DFT results

Q: What does PET-OMat-S+D3(BJ) (machine-learned potential) give for C$_2$Cl$_4$S$_2$ (space group P2$_1$/c) (under 1.5 GPa pressure)?
A: The volume is 19.8 Å³/atom.

Task: estimate the DFT-LDA result for Nb$_3$Mo$_5$ (space group Cmmm).
Answer: volume 15.9 Å³/atom

Task: estimate the DFT (r2SCAN) result for Sc2N (space group R-3m).
Answer: volume 16.1 Å³/atom

Task: estimate the BLYP result for MgAg$_2$SnSSe$_3$ (space group Cm).
Answer: volume 28.9 Å³/atom